Computed values

Within HSE06 ΔSCF on r2SCAN+rVV10 geometries, a surface Zn atom (bonded to 3 O, and to F of the adsorbate; 1.7 Å below the adsorbate-free surface's top heavy atom) beside reacted CF2 (split into CF (on Ga and O) and F (on Ga and Zn)) on bare non-crystalline InGaZnO4 (θ = 0.86 nm⁻²) (remark: its lab check passed, but had no case like this; one small patch, and a learned potential made the glass; other products may be lower) is found to have a Zn 2p3/2 binding energy shift relative to the substrate peak of 0.47 eV.
Within PBEsol ΔSCF on r2SCAN+rVV10 geometries, a Zn atom (in C2H5O3Zn; bonded to O, and to 2 O of the surface) of the adsorbed product of the step O-ZnEt* + O3 → O-Zn(OOOEt)* (earlier: ZnEt2 binds at O-H and loses Et as C2H6) on hydroxylated wz-ZnO(0001) (5.6 μ-OH nm⁻²) (θ = 0.92 nm⁻²) (remark: its lab check passed, but had no case like this; the slab has an unscreened polarization field; the slab's own field lowers the top's lines by roughly 0.2 eV against the substrate's; the product may have lower forms) is found to have a Zn 2p3/2 binding energy shift relative to the substrate peak of 0.82 eV.